Computed values

TiZn3 (space group P63/mmc) by r2SCAN => mean Bader charge (Ti) 1.25 e, mean Bader charge (Zn) -0.42 e
monoclinic LaPtO<sub>3</sub> (space group C2/m) by r2SCAN => mean Bader charge (La) 2.14 e, mean Bader charge (Pt) 1.19 e, mean Bader charge (O) -1.11 e
rhombohedral CdHf(BO<sub>3</sub>)<sub>2</sub> (space group R-3) by r2SCAN => mean Bader charge (Cd) 1.42 e, mean Bader charge (Hf) 2.80 e, mean Bader charge (B) 2.42 e, mean Bader charge (O) -1.51 e
monoclinic CsFeInF<sub>6</sub> (space group C2) by r2SCAN+U => mean Bader charge (Cs) 0.95 e, mean Bader charge (Fe) 1.60 e, mean Bader charge (In) 2.18 e, mean Bader charge (F) -0.79 e
Y2NiIrAl (space group Imm2) by r2SCAN => mean Bader charge (Y) 1.60 e, mean Bader charge (Ni) -1.45 e, mean Bader charge (Ir) -2.70 e, mean Bader charge (Al) 0.94 e
trigonal ordered Cs<sub>1.5</sub>Rb<sub>0.5</sub>CdH<sub>4</sub> (space group P-3m1) by r2SCAN => mean Bader charge (Cs) 0.81 e, mean Bader charge (Rb) 0.78 e, mean Bader charge (Cd) 0.53 e, mean Bader charge (H) -0.54 e
triclinic CsSb<sub>2</sub>Cl<sub>7</sub> (space group P-1) by r2SCAN+rVV10 => mean Bader charge (Cs) 0.89 e, mean Bader charge (Sb) 1.70 e, mean Bader charge (Cl) -0.61 e
tetragonal Sc<sub>4</sub>Ag<sub>3</sub>Ga (space group P4/mmm) by r2SCAN => mean Bader charge (Sc) 1.51 e, mean Bader charge (Ag) -1.52 e, mean Bader charge (Ga) -1.49 e
trigonal RbNaSiF<sub>6</sub> (space group P312) by r2SCAN => mean Bader charge (Rb) 0.94 e, mean Bader charge (Na) 0.91 e, mean Bader charge (Si) 3.41 e, mean Bader charge (F) -0.88 e
monoclinic WNi<sub>4</sub>Cu (space group C2/m) by r2SCAN => mean Bader charge (W) 0.75 e, mean Bader charge (Ni) -0.18 e, mean Bader charge (Cu) -0.03 e
tetragonal K<sub>2</sub>NaOI (space group P4/mmm) by r2SCAN+rVV10 => mean Bader charge (K) 0.78 e, mean Bader charge (Na) 0.84 e, mean Bader charge (O) -1.56 e, mean Bader charge (I) -0.84 e
Ba8NiCu2 (space group C2/m) by r2SCAN+rVV10 => mean Bader charge (Ba) 0.52 e, mean Bader charge (Ni) -1.62 e, mean Bader charge (Cu) -1.27 e
tetragonal Ca<sub>5</sub>PoSe<sub>4</sub> (space group I4/m) by r2SCAN+rVV10 => mean Bader charge (Ca) 1.49 e, mean Bader charge (Po) -1.39 e, mean Bader charge (Se) -1.51 e
MnPd9Bi2 (space group P4/mmm) by r2SCAN => mean Bader charge (Mn) 0.95 e, mean Bader charge (Pd) -0.26 e, mean Bader charge (Bi) 0.71 e
monoclinic C<sub>5</sub>H<sub>6</sub>N<sub>4</sub>O<sub>4</sub> (space group P2<sub>1</sub>/c) by r2SCAN+rVV10 => mean Bader charge (C) 0.20 e, mean Bader charge (H) 0.21 e, mean Bader charge (O) -0.51 e, mean Bader charge (N) -0.06 e
orthorhombic Sc<sub>3</sub>Sn (space group Pmmn) by r2SCAN => mean Bader charge (Sc) 0.78 e, mean Bader charge (Sn) -2.32 e